First-principles data

Formula	Symmetry	Case	Functional	Result
Bi2Si2O7	C2/m	at 12 GPa	r2SCAN+D3(BJ)	average volume per atom 11.7 A^3/atom
Hf3PtS3Se5	P3m1	-	vdW-DF2	hole effective mass (harmonic mean over directions) 0.300 m0
HfTi2S6	P-31m	-	vdW-DF-cx	lowest Γ-point phonon frequency excluding acoustic modes (imaginary reported as negative) 71.75 cm-1
HgMg3S3Se	R3m	-	B3LYP	average volume per atom 25.1 A^3/atom
CaAuO2	C2/m	-	DFT (PBEsol)	average ε∞ 7.962; static refractive index n(0) averaged over directions 2.822
AlMg	P4/mmm	-	rSCAN	mean density of states in a window of roughly ±0.2 eV centred on EF 0.372 states/eV per atom; ⟨vF⟩ 12.22 10⁵ m/s
lithium hexachlorohafnate	R-3	-	optB88-vdW	elastic constant C13 7.86 GPa; elastic constant C33 32.29 GPa; elastic constant C44 7.43 GPa; Poisson's ratio (Hill) 0.253
Nb2Ti2CN2	Imm2	-	optB88-vdW	mean density of states in a window of roughly ±0.2 eV centred on EF 0.490 states/eV per atom